Simulation summary

With SCAN, we obtain for CeCoSiH (P4/nmm, no. 129) a density of states within about 0.4 eV of the Fermi energy of 2.404 states/eV per atom.